At the GFN1-xTB (tight binding) level, Mo3ReS8 (P-6m2) (at 1.5 GPa) (remark: doubtful: it relaxed to a cell whose proportions differ from the given one's by over 8%) shows an average volume per atom of 17.3 Å³/atom.

At the GFN1-xTB (tight binding) level, CdPb3SeTe3 (Pmmm) shows a bulk modulus B of 80 GPa.

At the r2SCAN meta-GGA level, a sheet of BiCl4K shows a VBM depth below vacuum of 7.66 eV.

At the DFT (PBE) level, BaNi5As3 (Cmcm) shows an average volume per atom of 15.8 Å³/atom.

At the DFT (PBE) level, N2OTi2 (Cmc2_1) shows an average electron effective mass of 0.95 m0.

According to MACE-MPA-0+D3(BJ) (machine-learned potential), BC2N (P2221) (+2% uniaxial strain along [001]) has an average volume per atom of 6.0 Å³/atom.

According to DFT (PBEsol), SeTe2Zn3 (I-4m2) has a θD from elastic constants of 236.8 K.

At the DFT (PBE) level, PtCo2Al6 (P4/mmm) shows an average volume per atom of 15.9 Å³/atom.

According to DFT (PBEsol), MnTe (P63/mmc) (+1.5% biaxial strain in the (11-20) plane, other dimensions held) has a ⟨dNN⟩ of 2.804 Å, a shortest Te nearest-neighbour distance of 2.804 Å and a maximum first-shell Te–neighbour separation r_max of 2.819 Å.

According to r2SCAN meta-GGA, HgSTe4 (Pmmn) (at 6 GPa) has a theoretical density of 7.812 g cm⁻³, a ⟨dNN⟩ of 2.750 Å, a shortest Hg nearest-neighbour distance of 2.854 Å, a maximum first-shell Hg–neighbour separation r_max of 3.051 Å and a volume change of -20.41 %.

When LiCdP (F-43m) is measured, the band gap is 1.3 eV (half-Heusler). According to r2SCAN+rVV10, half-Heusler LiCdP (F-43m) has a theoretical Eg^dir of 1.105 eV.

According to PET-MAD-S 1.6 (machine-learned potential), AlCNbTi (P-6m2) (+3% uniaxial strain along [0001]) has a lowest zone-center optical phonon frequency (negative if imaginary) of 85.84 cm⁻¹.